Calculated properties

hydroxylated α-cristobalite SiO2(101) (single silanols, 4.9 OH/nm²), band of the torsion of OH bonded to Si (one mode per cell) at the reacting site before the step O-HfCl3* + MeNH2 → O-HfCl2(NHMe)* + HCl (earlier: HfCl4 binds at O-H and loses Cl as HCl), cell area 1.6 nm²
functional: r2SCAN+rVV10
remark: such values missed their lab check in r2SCAN+rVV10
harmonic wavenumber: 509 cm-1
harmonic wavenumber with D in place of H: 369 cm-1